Simulation summary

1. ScZrZn2 (Fm-3m), neutral Zr-on-Sc antisite, 32-atom cell: r2SCAN meta-GGA N(E) within ~0.4 eV of EF 0.747 states/eV per atom
2. CaAuInGa (C2/m, No. 12), (100) surface plane, 5.2 Å film: r2SCAN meta-GGA work function Φ 3.23 eV